Relaxed structures from a DFT study of interstitial Li at the Si core of the basal 90° Shockley partial in SiC (P63mc)

They can include metastable forms and reference structures, such as a clean host or a free molecule. Learned potentials proposed many of the starting structures, and made any amorphous part.

The defect in the dipole's cell (C448LiSi448, net moment 1 μB), relaxed in r2SCAN:
897
Lattice="19.5304 -20.1947 -1.4829 17.7455 20.1947 1.5496 0 0 12.3107" pbc="T T T"
C 7.013 -2.981 -0.083
Si 5.336 -2.255 -0.101
C 19.11 -17.969 -0.025
Si 20.906 -17.345 -0.029
C 20.988 -15.45 -0.006
C 15.693 -15.424 -0.005
Si 17.465 -14.802 -0.002
Si 22.779 -14.827 -0.001
C 17.502 -12.908 0.017
C 22.817 -12.92 0.023
Si 15.737 -12.278 0.018
Si 21.043 -12.287 0.023
Si 26.39 -12.315 0.046
C 10.428 -10.418 0.025
C 15.736 -10.398 0.035
C 21.053 -10.391 0.04
Si 13.962 -9.781 0.035
Si 19.271 -9.761 0.041
Si 24.62 -9.749 0.048
C 8.648 -7.954 0.006
Si 10.419 -7.36 0.038
C 31.82 -5.317 0.035
Si 6.936 -4.855 -0.032
C 33.751 -2.812 0.005
C 28.195 -2.601 0.032
Si 31.99 -2.142 -0.001
C 26.4 -10.395 0.051
C 13.94 -7.902 0.051
C 19.248 -7.864 0.058
C 24.616 -7.828 0.06
C 29.976 -7.826 0.054
Si 15.694 -7.26 0.059
Si 21.017 -7.232 0.063
Si 26.401 -7.182 0.062
C 10.411 -5.51 0.061
C 15.641 -5.376 0.082
C 20.96 -5.339 0.081
C 26.388 -5.247 0.071
Si 12.137 -4.821 0.083
Si 17.387 -4.728 0.085
Si 22.722 -4.69 0.092
Si 28.226 -4.626 0.104
C 12.082 -2.936 0.129
C 17.271 -2.836 0.106
C 22.612 -2.798 0.107
Si 15.476 -2.219 0.118
Si 20.78 -2.182 0.104
C 15.247 -0.334 0.145
C 20.559 -0.302 0.119
Si 18.757 0.324 0.116
Si 10.319 -2.41 0.155
Si 26.162 -2.015 0.164
C 25.802 -0.198 0.235
Si 13.422 0.278 0.194
Si 24.02 0.379 0.156
C 9.895 -0.575 0.451
C 8.309 -0.56 1.102
C 4.441 -2.877 1.45
Si 7.891 -2.393 1.442
C 2.936 -0.318 1.417
C 29.65 -0.191 1.378
Si 4.763 0.292 1.368
C 4.941 2.184 1.432
Si 6.78 2.767 1.439
Si 18.249 -17.332 1.516
C 23.66 -15.47 1.533
C 18.332 -15.441 1.534
Si 14.834 -14.778 1.537
Si 20.113 -14.812 1.536
Si 7.767 -7.353 1.538
C 7.78 -5.497 1.522
C 31.012 -2.761 1.545
Si 2.718 -2.214 1.455
Si 34.682 -2.183 1.538
Si 29.228 -2.034 1.533
C 34.893 -0.291 1.509
Si 36.693 0.334 1.513
Si 31.426 0.387 1.467
C 31.593 2.276 1.517
Si 33.364 2.882 1.526
Si 28.166 3.018 1.536
C 6.822 4.677 1.495
C 28.179 4.868 1.549
Si 29.948 5.448 1.549
Si 10.433 10.435 1.544
C 15.802 12.309 1.533
C 21.101 12.283 1.535
Si 17.588 12.931 1.53
Si 22.873 12.885 1.536
Si 12.248 12.974 1.532
C 17.649 14.824 1.51
C 22.91 14.762 1.513
Si 14.11 15.487 1.51
Si 19.44 15.452 1.504
C 19.561 17.349 1.474
Si 17.819 17.997 1.478
C 14.859 -12.895 1.554
C 20.154 -12.913 1.557
C 25.49 -12.944 1.577
Si 13.091 -12.275 1.556
Si 18.384 -12.284 1.559
Si 23.714 -12.295 1.568
C 13.088 -10.408 1.57
C 18.389 -10.394 1.576
C 23.726 -10.388 1.582
Si 11.312 -9.81 1.567
Si 16.612 -9.766 1.577
Si 21.942 -9.755 1.582
Si 27.293 -9.749 1.594
C 11.301 -7.948 1.577
C 16.587 -7.876 1.595
C 21.928 -7.85 1.598
C 27.299 -7.816 1.599
Si 13.052 -7.301 1.592
Si 18.349 -7.244 1.6
Si 23.705 -7.208 1.603
Si 29.089 -7.187 1.6
C 13.017 -5.426 1.618
C 18.29 -5.356 1.62
C 23.663 -5.308 1.617
C 29.116 -5.254 1.611
Si 9.542 -4.92 1.601
Si 14.749 -4.754 1.625
Si 20.046 -4.713 1.624
Si 30.947 -4.657 1.577
Si 25.44 -4.638 1.626
C 19.926 -2.821 1.641
Si 18.117 -2.2 1.645
C 10.508 2.084 1.647
C 15.932 2.202 1.643
C 21.24 2.232 1.631
C 26.429 2.392 1.623
Si 12.301 2.768 1.644
Si 17.695 2.838 1.631
Si 22.982 2.878 1.629
C 12.235 4.672 1.601
C 17.611 4.727 1.605
C 22.917 4.762 1.601
Si 8.627 5.287 1.561
Si 14.019 5.331 1.599
Si 19.376 5.365 1.6
Si 24.663 5.428 1.591
C 8.637 7.22 1.555
C 13.991 7.24 1.576
C 19.337 7.258 1.579
C 24.641 7.299 1.576
C 29.955 7.319 1.564
Si 12.205 7.863 1.569
Si 17.558 7.879 1.575
Si 22.868 7.893 1.576
Si 28.179 7.918 1.566
C 12.208 9.778 1.551
C 17.551 9.771 1.556
C 22.856 9.765 1.561
Si 15.778 10.407 1.551
Si 21.09 10.396 1.555
Si 26.397 10.377 1.566
C 9.557 -3.089 1.665
C 14.647 -2.861 1.655
C 25.329 -2.742 1.664
Si 12.864 -2.262 1.678
Si 23.464 -2.145 1.655
C 17.908 -0.316 1.657
C 23.195 -0.275 1.685
Si 16.098 0.309 1.674
Si 21.401 0.341 1.66
C 12.573 -0.378 1.76
Si 26.636 0.543 1.816
Si 10.703 0.184 1.89
Si 7.493 0.206 2.749
C 5.623 -0.36 2.878
Si 28.826 0.545 2.883
Si 20.906 -17.345 3.049
Si 6.936 -4.855 3.046
C 7.013 -2.981 2.994
Si 5.336 -2.255 2.976
C 32.254 -0.262 3.016
Si 2.079 0.321 2.966
Si 34.046 0.35 3.045
C 7.686 2.105 2.969
C 2.246 2.213 2.988
Si 4.059 2.826 2.98
Si 5.932 5.332 3.035
C 20.292 14.807 3.047
Si 22.073 15.421 3.043
Si 16.786 15.466 3.046
C 16.905 17.363 3.023
C 19.109 -17.969 3.053
C 20.988 -15.45 3.071
C 15.693 -15.424 3.073
Si 17.465 -14.802 3.076
Si 22.779 -14.827 3.076
C 17.501 -12.908 3.094
C 22.817 -12.92 3.101
Si 15.737 -12.278 3.096
Si 21.043 -12.287 3.1
Si 26.39 -12.315 3.123
C 10.428 -10.418 3.103
C 15.736 -10.398 3.112
C 21.053 -10.39 3.117
C 26.4 -10.395 3.128
Si 13.962 -9.781 3.113
Si 19.272 -9.761 3.118
Si 24.62 -9.746 3.125
C 8.648 -7.954 3.083
C 13.94 -7.902 3.129
C 19.249 -7.864 3.135
C 24.617 -7.828 3.138
C 29.979 -7.83 3.135
Si 10.419 -7.36 3.115
Si 15.694 -7.26 3.137
Si 21.019 -7.23 3.14
Si 26.4 -7.174 3.141
C 10.411 -5.51 3.139
C 31.823 -5.319 3.115
Si 28.182 -4.566 3.131
C 33.746 -2.812 3.082
C 28.174 -2.596 3.092
Si 31.98 -2.144 3.074
C 34.212 2.24 3.063
C 29.011 2.398 3.058
Si 9.544 2.691 3.138
Si 30.768 2.941 3.061
C 9.528 4.626 3.117
C 14.932 4.71 3.144
C 20.271 4.739 3.142
C 25.543 4.83 3.131
C 30.815 4.816 3.083
Si 11.32 5.296 3.131
Si 16.707 5.353 3.139
Si 22.028 5.382 3.137
Si 27.3 5.463 3.097
C 11.311 7.22 3.109
C 16.67 7.252 3.117
C 21.994 7.268 3.118
C 27.294 7.325 3.104
Si 9.532 7.864 3.094
Si 14.885 7.872 3.112
Si 20.219 7.883 3.115
Si 25.519 7.909 3.112
C 9.538 9.789 3.084
C 14.883 9.772 3.093
C 20.207 9.767 3.097
C 25.511 9.771 3.105
Si 13.108 10.415 3.088
Si 18.439 10.403 3.092
Si 23.738 10.384 3.098
C 13.13 12.328 3.073
C 18.459 12.299 3.072
C 23.739 12.257 3.079
Si 14.925 12.944 3.069
Si 20.236 12.918 3.069
C 14.982 14.84 3.052
C 15.641 -5.377 3.16
C 20.964 -5.339 3.157
C 26.385 -5.251 3.15
Si 12.137 -4.821 3.16
Si 17.387 -4.728 3.163
Si 22.731 -4.689 3.163
C 12.082 -2.936 3.207
C 17.27 -2.836 3.183
C 22.607 -2.798 3.186
Si 10.319 -2.41 3.233
Si 15.475 -2.219 3.196
Si 20.78 -2.183 3.183
Si 26.215 -2.057 3.197
C 15.247 -0.334 3.223
C 20.558 -0.302 3.196
Si 18.757 0.324 3.193
Si 24.032 0.371 3.234
C 13.241 2.17 3.195
C 18.597 2.216 3.173
C 23.86 2.261 3.171
Si 15.014 2.818 3.178
Si 20.35 2.853 3.167
Si 25.568 2.966 3.16
C 25.814 -0.217 3.313
Si 13.422 0.278 3.271
C 9.895 -0.575 3.528
C 8.309 -0.56 4.179
Si 4.763 0.292 4.446
C 4.441 -2.877 4.528
Si 7.891 -2.393 4.52
Si 2.719 -2.214 4.532
C 2.937 -0.318 4.495
C 29.641 -0.189 4.453
Si 31.42 0.387 4.543
C 4.941 2.184 4.51
Si 6.779 2.767 4.517
C 18.015 19.892 4.533
Si 18.249 -17.333 4.594
C 23.66 -15.47 4.611
C 18.332 -15.441 4.612
Si 14.834 -14.778 4.615
Si 20.113 -14.812 4.614
C 14.858 -12.895 4.632
C 20.154 -12.912 4.635
Si 13.091 -12.275 4.634
Si 18.384 -12.284 4.636
Si 23.714 -12.294 4.645
C 13.088 -10.408 4.648
Si 11.312 -9.81 4.645
Si 7.767 -7.353 4.616
C 7.78 -5.497 4.599
Si 30.933 -4.655 4.648
C 31.007 -2.758 4.621
Si 34.679 -2.183 4.614
Si 29.217 -2.035 4.6
C 34.891 -0.291 4.587
Si 36.692 0.334 4.59
C 31.592 2.276 4.595
Si 33.363 2.881 4.604
Si 28.166 3.016 4.614
C 6.822 4.677 4.572
C 28.179 4.867 4.627
Si 8.627 5.286 4.638
Si 29.948 5.447 4.626
C 8.637 7.22 4.632
C 29.954 7.318 4.642
Si 12.205 7.863 4.646
Si 28.179 7.918 4.644
C 12.209 9.777 4.629
C 17.551 9.771 4.634
C 22.856 9.765 4.639
Si 10.433 10.434 4.624
Si 15.778 10.407 4.629
Si 21.089 10.396 4.633
Si 26.397 10.377 4.643
C 15.803 12.309 4.61
C 21.1 12.283 4.612
Si 17.588 12.931 4.607
Si 22.873 12.885 4.613
Si 12.249 12.973 4.611
C 17.649 14.824 4.587
C 22.91 14.762 4.59
Si 14.11 15.487 4.589
Si 19.44 15.452 4.581
C 19.561 17.349 4.552
Si 17.819 17.996 4.556
C 25.49 -12.944 4.655
C 18.389 -10.394 4.653
C 23.727 -10.387 4.66
Si 16.613 -9.766 4.655
Si 21.942 -9.754 4.66
Si 27.293 -9.747 4.67
C 11.301 -7.948 4.655
C 16.587 -7.876 4.673
C 21.928 -7.849 4.675
C 27.298 -7.816 4.676
Si 13.052 -7.301 4.67
Si 18.349 -7.243 4.677
Si 23.705 -7.207 4.679
Si 29.083 -7.17 4.669
C 13.017 -5.426 4.695
C 18.291 -5.356 4.697
C 23.663 -5.308 4.695
C 29.098 -5.235 4.659
Si 9.542 -4.92 4.679
Si 14.749 -4.754 4.703
Si 20.047 -4.713 4.7
Si 25.441 -4.638 4.698
C 9.557 -3.089 4.743
C 14.647 -2.861 4.733
C 19.922 -2.821 4.718
C 25.342 -2.743 4.723
Si 18.115 -2.2 4.722
Si 23.474 -2.147 4.724
C 17.907 -0.316 4.734
Si 21.402 0.34 4.736
C 10.508 2.084 4.724
C 15.932 2.202 4.721
C 21.241 2.231 4.708
C 26.428 2.39 4.7
Si 12.301 2.768 4.722
Si 17.695 2.838 4.708
Si 22.982 2.877 4.705
C 12.235 4.672 4.679
C 17.61 4.727 4.682
C 22.917 4.762 4.678
Si 14.019 5.331 4.677
Si 19.376 5.366 4.677
Si 24.663 5.429 4.668
C 13.992 7.239 4.654
C 19.337 7.258 4.656
C 24.641 7.3 4.654
Si 17.558 7.879 4.653
Si 22.868 7.893 4.653
Si 12.864 -2.262 4.755
C 12.573 -0.378 4.838
C 23.195 -0.276 4.761
Si 16.097 0.309 4.752
Si 26.627 0.537 4.893
Si 10.703 0.184 4.968
Si 7.493 0.206 5.827
C 5.623 -0.36 5.956
Si 2.079 0.321 6.043
Si 28.818 0.544 5.962
C 7.686 2.105 6.046
C 19.11 -17.969 6.13
Si 20.906 -17.345 6.126
C 20.988 -15.45 6.149
Si 6.936 -4.855 6.123
C 7.013 -2.981 6.072
Si 5.336 -2.255 6.054
Si 31.979 -2.144 6.147
C 32.25 -0.261 6.093
Si 34.044 0.35 6.122
C 2.246 2.213 6.065
C 34.211 2.24 6.14
C 29.01 2.397 6.136
Si 4.059 2.826 6.058
Si 30.767 2.94 6.139
Si 5.932 5.332 6.113
C 18.459 12.299 6.149
Si 14.926 12.944 6.147
Si 20.236 12.918 6.147
C 14.984 14.84 6.129
C 20.292 14.807 6.125
Si 22.073 15.421 6.12
Si 16.786 15.466 6.123
C 16.904 17.363 6.1
C 15.693 -15.424 6.15
Si 17.465 -14.802 6.153
Si 22.779 -14.827 6.154
C 17.501 -12.908 6.172
C 22.817 -12.92 6.178
Si 15.737 -12.278 6.174
Si 21.043 -12.287 6.177
Si 26.39 -12.315 6.201
C 10.428 -10.418 6.181
C 15.736 -10.398 6.19
C 21.053 -10.39 6.194
C 26.4 -10.395 6.206
Si 13.962 -9.782 6.19
Si 19.272 -9.761 6.196
Si 24.62 -9.746 6.202
C 8.648 -7.954 6.161
C 13.94 -7.902 6.207
C 19.249 -7.864 6.213
C 24.617 -7.828 6.215
C 29.979 -7.83 6.204
Si 10.419 -7.36 6.193
Si 15.694 -7.26 6.214
Si 21.019 -7.23 6.217
Si 26.399 -7.174 6.216
C 10.411 -5.51 6.216
C 15.641 -5.377 6.237
C 20.964 -5.339 6.235
C 26.385 -5.251 6.228
C 31.823 -5.319 6.185
Si 12.137 -4.821 6.238
Si 17.387 -4.728 6.24
Si 22.73 -4.689 6.237
Si 28.181 -4.565 6.184
C 33.745 -2.811 6.158
C 28.171 -2.595 6.171
C 18.597 2.216 6.25
C 23.858 2.262 6.248
Si 9.544 2.691 6.216
Si 20.349 2.853 6.243
Si 25.567 2.967 6.236
C 9.528 4.626 6.195
C 14.933 4.71 6.222
C 20.271 4.739 6.219
C 25.543 4.831 6.208
C 30.814 4.816 6.161
Si 11.32 5.296 6.209
Si 16.707 5.353 6.217
Si 22.028 5.382 6.214
Si 27.3 5.462 6.174
C 11.311 7.22 6.187
C 16.67 7.252 6.195
C 21.994 7.268 6.195
C 27.294 7.325 6.181
Si 9.531 7.864 6.172
Si 14.885 7.872 6.19
Si 20.219 7.883 6.192
Si 25.519 7.909 6.189
C 9.538 9.787 6.161
C 14.884 9.772 6.171
C 20.207 9.767 6.175
C 25.511 9.771 6.183
Si 13.108 10.415 6.165
Si 18.439 10.403 6.169
Si 23.738 10.384 6.175
C 13.132 12.327 6.15
C 23.739 12.257 6.157
C 12.082 -2.936 6.285
C 17.27 -2.836 6.261
C 22.604 -2.798 6.256
Si 10.319 -2.41 6.31
Si 15.475 -2.219 6.274
Si 20.778 -2.183 6.256
Si 26.212 -2.056 6.254
C 15.247 -0.334 6.3
C 20.557 -0.302 6.271
Si 13.422 0.278 6.349
Si 18.756 0.324 6.27
Si 24.025 0.371 6.308
C 13.241 2.17 6.273
Si 15.015 2.818 6.255
C 25.804 -0.217 6.389
C 9.896 -0.575 6.606
C 8.309 -0.56 7.257
C 29.638 -0.189 7.535
Si 4.763 0.292 7.524
C 4.441 -2.876 7.605
Si 7.891 -2.393 7.598
Si 2.719 -2.214 7.61
C 2.937 -0.318 7.573
Si 31.419 0.387 7.622
C 4.941 2.184 7.588
Si 6.779 2.767 7.595
C 19.561 17.349 7.629
Si 17.819 17.996 7.632
C 18.015 19.892 7.61
Si 18.25 -17.332 7.671
C 23.66 -15.47 7.689
C 18.333 -15.44 7.689
Si 14.834 -14.778 7.692
Si 20.113 -14.812 7.691
C 14.858 -12.895 7.71
C 20.154 -12.913 7.712
C 25.49 -12.944 7.732
Si 13.091 -12.275 7.711
Si 18.384 -12.284 7.714
Si 23.714 -12.295 7.723
C 13.088 -10.408 7.725
C 18.389 -10.394 7.731
C 23.726 -10.387 7.737
Si 11.312 -9.81 7.723
Si 16.612 -9.766 7.732
Si 21.942 -9.755 7.737
Si 27.292 -9.748 7.747
C 11.301 -7.948 7.732
Si 7.767 -7.353 7.693
Si 13.052 -7.301 7.747
Si 29.088 -7.186 7.737
C 7.78 -5.497 7.677
C 29.115 -5.252 7.707
Si 30.946 -4.657 7.718
C 31.009 -2.76 7.699
Si 34.681 -2.183 7.69
Si 29.222 -2.034 7.67
C 34.892 -0.29 7.663
Si 36.692 0.334 7.667
C 31.591 2.276 7.672
Si 33.363 2.882 7.681
Si 28.166 3.017 7.691
C 6.822 4.677 7.65
C 28.179 4.868 7.705
Si 8.627 5.286 7.716
Si 24.663 5.428 7.746
Si 29.948 5.448 7.704
C 8.637 7.22 7.71
C 13.992 7.239 7.732
C 19.338 7.258 7.734
C 24.641 7.3 7.731
C 29.954 7.318 7.72
Si 12.205 7.863 7.724
Si 17.558 7.879 7.731
Si 22.868 7.893 7.731
Si 28.179 7.917 7.722
C 12.209 9.777 7.706
C 17.551 9.771 7.712
C 22.856 9.765 7.716
Si 10.433 10.434 7.697
Si 15.778 10.407 7.707
Si 21.089 10.396 7.71
Si 26.397 10.377 7.721
C 15.803 12.309 7.688
C 21.101 12.283 7.69
Si 17.588 12.931 7.685
Si 22.873 12.885 7.691
Si 12.249 12.973 7.685
C 17.649 14.824 7.665
C 22.91 14.762 7.668
Si 14.11 15.487 7.663
Si 19.44 15.452 7.659
C 16.587 -7.876 7.75
C 21.927 -7.85 7.753
C 27.299 -7.816 7.753
Si 18.349 -7.243 7.754
Si 23.704 -7.208 7.755
C 13.017 -5.426 7.773
C 18.29 -5.356 7.774
C 23.662 -5.308 7.773
Si 9.542 -4.92 7.757
Si 14.749 -4.754 7.781
Si 20.046 -4.712 7.776
Si 25.439 -4.638 7.769
C 9.557 -3.089 7.821
C 14.648 -2.861 7.811
C 19.926 -2.82 7.796
C 25.323 -2.742 7.78
Si 12.864 -2.262 7.833
Si 18.116 -2.2 7.8
Si 23.458 -2.145 7.793
C 17.908 -0.316 7.812
C 23.186 -0.274 7.836
Si 16.097 0.309 7.829
Si 21.397 0.342 7.811
C 10.508 2.084 7.802
C 15.932 2.202 7.799
C 21.239 2.232 7.785
C 26.427 2.394 7.776
Si 12.301 2.768 7.799
Si 17.695 2.838 7.786
Si 22.98 2.88 7.781
C 12.235 4.672 7.757
C 17.611 4.727 7.76
C 22.916 4.763 7.756
Si 14.019 5.331 7.755
Si 19.376 5.365 7.755
C 12.573 -0.379 7.915
Si 10.703 0.184 8.045
Si 26.625 0.543 7.956
Si 7.493 0.206 8.904
C 5.622 -0.36 9.034
Si 28.813 0.545 9.046
C 7.013 -2.981 9.15
Si 5.336 -2.255 9.132
Si 2.079 0.321 9.121
C 7.686 2.105 9.124
C 2.246 2.213 9.143
Si 4.059 2.826 9.135
C 19.11 -17.969 9.208
Si 20.906 -17.345 9.204
C 20.988 -15.45 9.227
C 15.694 -15.423 9.228
Si 17.465 -14.802 9.231
Si 22.779 -14.827 9.232
C 17.502 -12.908 9.25
C 8.648 -7.954 9.238
Si 6.936 -4.855 9.201
Si 28.224 -4.624 9.213
C 33.75 -2.812 9.235
C 28.189 -2.6 9.242
Si 31.989 -2.142 9.221
C 32.255 -0.26 9.169
Si 34.048 0.351 9.198
C 34.213 2.241 9.218
C 29.009 2.398 9.214
Si 30.767 2.941 9.216
C 30.814 4.816 9.239
Si 5.932 5.332 9.19
Si 9.532 7.864 9.249
C 9.538 9.789 9.238
C 14.883 9.772 9.248
Si 13.108 10.415 9.242
Si 18.439 10.403 9.247
C 13.13 12.328 9.228
C 18.459 12.299 9.227
C 23.739 12.257 9.235
Si 14.925 12.944 9.224
Si 20.236 12.918 9.225
C 14.982 14.84 9.206
C 20.292 14.807 9.203
Si 22.073 15.421 9.198
Si 16.786 15.466 9.2
C 16.905 17.363 9.177
C 22.817 -12.92 9.256
Si 15.737 -12.278 9.251
Si 21.043 -12.287 9.255
Si 26.39 -12.315 9.278
C 10.428 -10.418 9.258
C 15.736 -10.398 9.268
C 21.052 -10.391 9.272
C 26.4 -10.395 9.283
Si 13.962 -9.781 9.268
Si 19.271 -9.761 9.273
Si 24.619 -9.749 9.279
C 13.94 -7.902 9.284
C 19.248 -7.864 9.29
C 24.616 -7.828 9.293
C 29.976 -7.825 9.285
Si 10.419 -7.36 9.271
Si 15.694 -7.26 9.292
Si 21.017 -7.232 9.293
Si 26.401 -7.182 9.295
C 10.411 -5.51 9.294
C 15.641 -5.376 9.315
C 20.96 -5.339 9.311
C 31.819 -5.317 9.265
C 26.388 -5.245 9.308
Si 12.137 -4.821 9.316
Si 17.387 -4.728 9.317
Si 22.722 -4.69 9.309
C 17.271 -2.835 9.339
C 22.611 -2.798 9.338
Si 20.779 -2.182 9.337
Si 26.141 -2.002 9.28
Si 18.756 0.324 9.348
C 18.597 2.216 9.328
C 23.854 2.267 9.325
Si 9.544 2.691 9.293
Si 15.015 2.818 9.333
Si 20.349 2.853 9.321
Si 25.567 2.966 9.315
C 9.528 4.626 9.273
C 14.933 4.71 9.3
C 20.271 4.739 9.297
C 25.543 4.83 9.286
Si 11.32 5.296 9.286
Si 16.707 5.353 9.294
Si 22.028 5.382 9.292
Si 27.3 5.462 9.252
C 11.311 7.22 9.265
C 16.67 7.252 9.272
C 21.994 7.268 9.273
C 27.294 7.324 9.259
Si 14.885 7.872 9.268
Si 20.219 7.883 9.27
Si 25.519 7.909 9.267
C 20.207 9.767 9.252
C 25.511 9.771 9.261
Si 23.738 10.384 9.253
C 12.082 -2.936 9.363
Si 10.319 -2.41 9.388
Si 15.476 -2.219 9.351
C 15.247 -0.334 9.378
C 20.558 -0.301 9.35
Si 13.422 0.278 9.427
Si 24.01 0.382 9.382
C 13.241 2.17 9.351
C 25.786 -0.195 9.458
C 9.896 -0.575 9.684
C 8.309 -0.56 10.335
C 29.656 -0.175 10.613
Si 4.763 0.292 10.601
Si 18.25 -17.332 10.749
C 4.441 -2.877 10.683
Si 7.891 -2.393 10.675
Si 2.718 -2.214 10.688
Si 29.285 -2.005 10.75
C 2.936 -0.318 10.65
C 34.892 -0.29 10.741
Si 36.693 0.334 10.745
Si 31.433 0.394 10.7
C 4.941 2.184 10.665
Si 6.78 2.767 10.672
C 6.822 4.677 10.728
C 17.649 14.824 10.743
C 22.91 14.762 10.746
Si 14.11 15.487 10.742
Si 19.44 15.452 10.737
C 19.561 17.349 10.707
Si 17.819 17.997 10.71
C 18.015 19.892 10.687
C 23.66 -15.47 10.766
C 18.333 -15.44 10.767
Si 14.834 -14.778 10.77
Si 20.113 -14.812 10.769
C 14.859 -12.895 10.787
C 20.154 -12.913 10.79
C 25.49 -12.944 10.81
Si 13.091 -12.275 10.789
Si 18.384 -12.284 10.792
Si 23.714 -12.295 10.8
C 13.088 -10.408 10.803
C 18.389 -10.394 10.809
C 23.726 -10.387 10.815
Si 11.312 -9.81 10.8
Si 16.612 -9.766 10.81
Si 21.94 -9.758 10.815
Si 27.293 -9.75 10.826
C 11.301 -7.947 10.81
C 16.587 -7.876 10.828
C 21.923 -7.854 10.831
C 27.298 -7.817 10.831
Si 7.767 -7.353 10.771
Si 13.052 -7.301 10.825
Si 18.349 -7.244 10.833
Si 23.697 -7.223 10.835
Si 29.084 -7.179 10.824
C 7.78 -5.497 10.754
C 29.097 -5.234 10.814
Si 9.542 -4.92 10.834
Si 30.941 -4.656 10.803
Li 27.252 -3.301 10.817
C 31.03 -2.759 10.776
Si 34.682 -2.182 10.769
C 31.595 2.279 10.75
Si 33.366 2.884 10.759
Si 28.165 3.016 10.769
C 12.235 4.672 10.835
C 17.611 4.727 10.838
C 22.916 4.763 10.834
C 28.178 4.867 10.783
Si 8.627 5.287 10.793
Si 14.019 5.331 10.833
Si 19.376 5.366 10.833
Si 24.663 5.428 10.824
Si 29.948 5.447 10.782
C 8.637 7.22 10.787
C 13.991 7.24 10.81
C 19.337 7.258 10.812
C 24.641 7.299 10.809
C 29.954 7.318 10.797
Si 12.205 7.863 10.801
Si 17.558 7.879 10.808
Si 22.868 7.893 10.809
Si 28.179 7.918 10.799
C 12.208 9.778 10.784
C 17.551 9.771 10.789
C 22.856 9.765 10.794
Si 10.433 10.436 10.777
Si 15.778 10.407 10.784
Si 21.089 10.396 10.788
Si 26.397 10.377 10.799
C 15.802 12.309 10.766
C 21.101 12.283 10.768
Si 17.588 12.931 10.763
Si 22.873 12.885 10.769
Si 12.248 12.974 10.764
C 13.017 -5.426 10.851
C 18.29 -5.356 10.852
C 23.636 -5.321 10.851
Si 14.749 -4.754 10.858
Si 20.046 -4.712 10.855
Si 25.385 -4.685 10.854
C 9.557 -3.089 10.898
C 14.648 -2.861 10.889
C 19.926 -2.82 10.874
C 25.345 -2.743 10.877
Si 12.864 -2.262 10.911
Si 18.116 -2.2 10.878
Si 23.462 -2.143 10.88
C 17.908 -0.316 10.89
C 23.193 -0.274 10.917
Si 16.098 0.309 10.907
Si 21.398 0.341 10.892
C 10.508 2.084 10.88
C 15.932 2.202 10.876
C 21.24 2.232 10.864
C 26.427 2.388 10.854
Si 12.301 2.768 10.877
Si 17.695 2.838 10.864
Si 22.979 2.881 10.861
C 12.573 -0.379 10.993
Si 26.634 0.535 11.034
Si 10.703 0.184 11.123
Si 7.493 0.206 11.982
C 5.623 -0.36 12.111
Si 28.822 0.544 12.126
C 32.258 -0.26 12.249
Si 2.079 0.321 12.199
C 7.686 2.105 12.202
C 2.246 2.213 12.221
Si 4.059 2.826 12.213
Si 34.05 0.351 12.278
C 34.213 2.241 12.296
C 29.01 2.397 12.291
Si 30.768 2.941 12.295
C 30.815 4.816 12.316
Si 5.932 5.332 12.268
Si 27.3 5.463 12.33
C 11.311 7.22 12.342
C 27.294 7.325 12.337
Si 9.532 7.864 12.327
Si 14.885 7.872 12.345
Si 20.219 7.883 12.348
Si 25.519 7.909 12.345
C 9.538 9.789 12.316
C 14.883 9.772 12.326
C 20.207 9.767 12.33
C 25.511 9.771 12.339
Si 13.107 10.416 12.32
Si 18.439 10.403 12.325
Si 23.738 10.384 12.331
C 13.129 12.329 12.305
C 18.459 12.299 12.305
C 23.739 12.257 12.312
Si 14.924 12.945 12.302
Si 20.236 12.918 12.302
C 14.982 14.841 12.284
C 20.292 14.807 12.28
Si 22.073 15.421 12.276
Si 16.786 15.466 12.278
C 16.905 17.363 12.255
C 13.241 2.17 12.428
C 18.597 2.216 12.406
C 23.857 2.265 12.403
Si 9.544 2.691 12.371
Si 15.015 2.818 12.411
Si 20.35 2.853 12.4
Si 25.568 2.965 12.392
C 9.528 4.627 12.35
C 14.933 4.71 12.377
C 20.271 4.739 12.375
C 25.543 4.829 12.363
Si 11.32 5.296 12.364
Si 16.707 5.353 12.372
Si 22.028 5.382 12.37
C 16.67 7.252 12.35
C 21.994 7.268 12.351
C 18.015 19.892 13.765
